Computed values

## LaIrGe3 (space group I4mm)
r2SCAN meta-GGA results
Ge 4s orbital occupancy per atom: 1.4
mean energy of the filled germanium 4s states measured from the Fermi level: -8.82 eV
Ge 4p orbital occupancy per atom: 2.6
mean energy of the filled germanium 4p states measured from the Fermi level: -3.68 eV

## Sr3Ca3As4P2 (space group P-62m)
r2SCAN+rVV10 results
As 4s orbital occupancy per atom: 1.7
centroid of the occupied As 4s PDOS (E_VBM = 0): -10.29 eV
As 4p orbital occupancy per atom: 4.5
centroid of the occupied As 4p PDOS (E_VBM = 0): -2.18 eV
P 3p orbital occupancy per atom: 4.5
centroid of the occupied P 3p PDOS (E_VBM = 0): -2.38 eV

## AsFe2NY (space group No. 63)
r2SCAN meta-GGA results
Y 4d orbital occupancy per atom: 1.8
mean energy of the filled yttrium 4d states measured from the Fermi level: -3.65 eV
Fe 3d orbital occupancy per atom: 6.7
mean energy of the filled iron 3d states measured from the Fermi level: -3.25 eV
As 4s orbital occupancy per atom: 1.5
mean energy of the filled arsenic 4s states measured from the Fermi level: -12.94 eV

## AgCu4Ga3La2 (space group No. 115)
r2SCAN meta-GGA results
Ag 4d orbital occupancy per atom: 9.8
mean energy of the filled silver 4d states measured from the Fermi level: -5.30 eV
Ga 4s orbital occupancy per atom: 1.3
mean energy of the filled gallium 4s states measured from the Fermi level: -6.33 eV
Ga 4p orbital occupancy per atom: 2.5
mean energy of the filled gallium 4p states measured from the Fermi level: -2.25 eV